| formula | space group | system | method | remark | quadrupole coupling constant e²qQ/h of ⁷⁵As [MHz] |
|---|---|---|---|---|---|
| zinc-blende GaAs | F-43m | Te on As's site next to a vacancy of Ga, charge -1, spin 1/2, about Cs symmetry, nucleus: As with 4 Ga at 2.45 to 2.47 Å, 4.05 Å from the atom with the most spin | r²SCAN on HSE06 geometries | sensitive to the k-mesh; rough, as it's sensitive to the k-mesh | 7.87 |